Simulation summary

Formula & Symmetry & Method & Minimum Sr–In interatomic distance [angstrom] & Distance between nearest strontium atoms [angstrom] \\
\hline
Sr5In & Cmmm & r2SCAN & 3.72 & 3.77 \\